DFT results

Crystal; Space group; Case; Functional; Density of states within about 0.2 eV of the Fermi energy [states/eV per atom]
NiSi; -; (001)-oriented film, around 11 Å in thickness; DFT-PBEsol; 0.371
hexagonal Cr4InAlC2; P-6m2; -; BEEF-vdW; 0.878